Formula	Case	Functional	Remark	Result
nitrogen dangling bond with three Ga neighbours plus an added F atom, near the interface of SiO2 grown on the polar faces of Al0.25Ga0.75N	1.1 Å into the Al0.25Ga0.75N from interface 2, the N face, (000-1), of Al0.25Ga0.75N against SiO2	DFT (r2SCAN)	one site in one model; shallow levels aren't counted; a lower structure may be missing; the passivant doesn't stay bonded at the defect; the defect moves or rebonds away from this site; the carrier is trapped on other atoms nearby	lowest-energy charge state with the Fermi level at the Al0.25Ga0.75N valence band edge 1 e; q(EF = E_CBM), Al0.25Ga0.75N -2 e
single Ir impurity in OSG (SiCOH) with a CH3/Si ratio of 1	Fermi level at mid-gap	HSE06 on r²SCAN geometries	not checked against measurements; the glass is a bond-switching model	lowest-energy charge state 0.00 e
h-BN	pair made of a B antisite on the N site and H at an interstitial site, at the measured lattice, charge +1, atom: B with 1 H at 1.27 Å and 3 B at 1.59 to 1.84 Å, part of the defect	DFT (r2SCAN)	-	ground-state Bader charge of B -0.39 e
bare Ag(111)	ordered monolayer of the alcohol C12H26O (R-OH → RO* + ½ H2, R = dodecyl)	rev-vdW-DF2	not checked against measurements; a small difference, which magnifies errors	differential reaction energy per molecule from 3.97 to 4.63 molecules/nm² (negative = favorable) -0.7 eV; differential reaction energy per molecule from 4.63 to 5.56 molecules/nm² (negative = favorable) -0.4 eV